First-principles data

Y2PTe in R3m, La substituting for Y (3-fold site), 1 in 14
functional: vdW-DF3-opt1
D(E) averaged from about 0.4 eV below to about 0.4 eV above E$_{F}$: 0.445 states/eV per atom

Ca1 P1 Rh1 in P2$_{1}$3, S incorporated on the P sublattice, 1-in-8 replacement
functional: HSE
D(E) averaged from about 0.4 eV below to about 0.4 eV above E$_{F}$: 0.224 states/eV per atom

Al6 Cu1 Ni3 Pt2 in Amm2, Mn incorporated on the Pt sublattice (next to 8 Al, 1 Cu, 1 Ni and 4 Pt), 1-in-4 replacement
functional: r²SCAN
D(E) averaged from about 0.4 eV below to about 0.4 eV above E$_{F}$: 0.311 states/eV per atom

Nb3 Se4 in P6$_{3}$/m, Te incorporated on the Se sublattice (6-fold site), 1-in-24 replacement
functional: DFT-LDA
D(E) averaged from about 0.4 eV below to about 0.4 eV above E$_{F}$: 0.479 states/eV per atom

Al3 Cu1 in P$\bar{3}$m1, Si incorporated on the Al sublattice (site 3 of 7), doped with 8.33% silicon
functional: HISS
remark: doubtful: differences from other cells or methods may come from unequal k-meshes, smearings or other settings
D(E) averaged from about 0.4 eV below to about 0.4 eV above E$_{F}$: 0.268 states/eV per atom

Co2 La1 P1 Si1 in I4mm, neutral Si vacancy defect, periodic cell with 25 atoms
functional: HSE
D(E) averaged from about 0.4 eV below to about 0.4 eV above E$_{F}$: 0.322 states/eV per atom
DOS spin polarization near E$_{F}$: 1.74 %
total spin magnetic moment of the cell: 12.04 μB
largest local spin magnetic moment μ$_{spin}$: 1.527 μB

Cr1 Mo1 Sc2 in P4mm, neutral Mo vacancy defect, periodic cell with 32 atoms
functional: DFT-LDA
D(E) averaged from about 0.4 eV below to about 0.4 eV above E$_{F}$: 1.178 states/eV per atom

A15 Mo3Sn in Pm-3n, Pt substituting for Mo, 1 in 24
functional: rev-vdW-DF2
D(E) averaged from about 0.4 eV below to about 0.4 eV above E$_{F}$: 0.625 states/eV per atom

Au4 Ge1 Sb3 in Pm$\bar{3}$m, neutral Ge antisite on the Au site (next to 6 Sb), periodic cell with 32 atoms
functional: GGA-PBEsol
remark: doubtful
D(E) averaged from about 0.4 eV below to about 0.4 eV above E$_{F}$: 0.468 states/eV per atom

In1 Nb3 in P4/mmm
functional: HISS
D(E) averaged from about 0.4 eV below to about 0.4 eV above E$_{F}$: 0.422 states/eV per atom

Au8 Bi1 Cu4 in C2/m, neutral Bi antisite on the Au site (site 2 of 4), periodic cell with 26 atoms
functional: SG4
D(E) averaged from about 0.4 eV below to about 0.4 eV above E$_{F}$: 0.363 states/eV per atom

Ru2PtGa3 in P4/mmm
functional: HISS
D(E) averaged from about 0.4 eV below to about 0.4 eV above E$_{F}$: 0.243 states/eV per atom

As1 La8 S3 Te4 in R$\bar{3}$m, O incorporated on the S sublattice, 1-in-6 replacement
functional: HSE
D(E) averaged from about 0.4 eV below to about 0.4 eV above E$_{F}$: 0.323 states/eV per atom

Ti$_{2}$GaC MAX phase, Hf incorporated on the Ti sublattice, 1-in-16 replacement
functional: r2SCAN-L
D(E) averaged from about 0.4 eV below to about 0.4 eV above E$_{F}$: 0.383 states/eV per atom

Ba5 O14 V5 in P$\bar{3}$m1
functional: DFT-LDA
D(E) averaged from about 0.4 eV below to about 0.4 eV above E$_{F}$: 0.397 states/eV per atom
DOS spin polarization near E$_{F}$: 36.45 %
largest local spin magnetic moment μ$_{spin}$: 1.633 μB

L12 Fe$_{3}$Pt in Pm$\bar{3}$m
functional: GGA-PBEsol
D(E) averaged from about 0.4 eV below to about 0.4 eV above E$_{F}$: 1.261 states/eV per atom
DOS spin polarization near E$_{F}$: -24.19 %
largest local spin magnetic moment μ$_{spin}$: 2.617 μB
experiment: ordered moment = 2.7 μB (ordered fcc, for Fe)

Ba2Ru7O18 in P-1
functional: GGA-PBEsol
D(E) averaged from about 0.4 eV below to about 0.4 eV above E$_{F}$: 0.627 states/eV per atom
largest local spin magnetic moment μ$_{spin}$: 0.000 μB

Pt5 Ru1 Ti2 in Pbam, neutral Pt antisite on the Ru site, periodic cell with 32 atoms
functional: r²SCAN
D(E) averaged from about 0.4 eV below to about 0.4 eV above E$_{F}$: 0.472 states/eV per atom

La1 Si1 Zn1 in P6$_{3}$/mmc
functional: HSE
D(E) averaged from about 0.4 eV below to about 0.4 eV above E$_{F}$: 0.482 states/eV per atom

Ir1 Ni8 Rh1 W2 in P$\bar{4}$m2
functional: SG4
D(E) averaged from about 0.4 eV below to about 0.4 eV above E$_{F}$: 1.057 states/eV per atom

Ge2 Si5 Sn5 in P3m1, neutral Si vacancy defect (site 3 of 5), periodic cell with 36 atoms
functional: r2SCAN+SOC
D(E) averaged from about 0.4 eV below to about 0.4 eV above E$_{F}$: 0.180 states/eV per atom

Mn1 Ni5 Sb1 in P4/mmm
functional: r²SCAN
D(E) averaged from about 0.4 eV below to about 0.4 eV above E$_{F}$: 0.614 states/eV per atom
DOS spin polarization near E$_{F}$: -10.71 %
largest local spin magnetic moment μ$_{spin}$: 3.683 μB

Ca2 Cu9 Sr1 in C2/m
functional: GGA-PBEsol
D(E) averaged from about 0.4 eV below to about 0.4 eV above E$_{F}$: 0.438 states/eV per atom

Ga4 Ir3 Pt1 Sr2 in P$\bar{4}$m2, Al incorporated on the Ga sublattice (site 1 of 3), 1-in-16 replacement
functional: GGA-PBEsol
D(E) averaged from about 0.4 eV below to about 0.4 eV above E$_{F}$: 0.378 states/eV per atom

Ge1 La1 N1 Ru2 in Cmcm, neutral La vacancy defect, periodic cell with 30 atoms
functional: GGA-PBEsol
D(E) averaged from about 0.4 eV below to about 0.4 eV above E$_{F}$: 0.606 states/eV per atom

Ag4 Au1 Cu1 Sn4 in Pm
functional: WC
D(E) averaged from about 0.4 eV below to about 0.4 eV above E$_{F}$: 0.328 states/eV per atom

Cu1 Ni3 Sb4 Sr2 in C222, Co incorporated on the Ni sublattice (5-fold site), 1-in-9 replacement
functional: DFT-LDA
D(E) averaged from about 0.4 eV below to about 0.4 eV above E$_{F}$: 0.515 states/eV per atom

Al5 Co2 Ni1 in R$\bar{3}$m
functional: LAK
D(E) averaged from about 0.4 eV below to about 0.4 eV above E$_{F}$: 0.508 states/eV per atom
DOS spin polarization near E$_{F}$: -42.14 %
largest local spin magnetic moment μ$_{spin}$: 1.860 μB

La2 O2 Pb1 Sn1 in P4mm
functional: rev-vdW-DF2
remark: doubtful
D(E) averaged from about 0.4 eV below to about 0.4 eV above E$_{F}$: 0.274 states/eV per atom

In1 Ir1 O8 Sc2 in Cmmm, neutral Li at an interstitial site, periodic cell with 24 atoms
functional: HSE
D(E) averaged from about 0.4 eV below to about 0.4 eV above E$_{F}$: 0.187 states/eV per atom

O5 Sc6 in C2/m, F incorporated on the O sublattice (site 3 of 3), 1-in-15 replacement
functional: r2SCAN+D3(BJ)-ATM
D(E) averaged from about 0.4 eV below to about 0.4 eV above E$_{F}$: 0.479 states/eV per atom

Cu1 La1 Pd1 Sb2 in P4/nmm, neutral Sb vacancy defect (4-fold site), periodic cell with 40 atoms
functional: optB88-vdW
D(E) averaged from about 0.4 eV below to about 0.4 eV above E$_{F}$: 0.398 states/eV per atom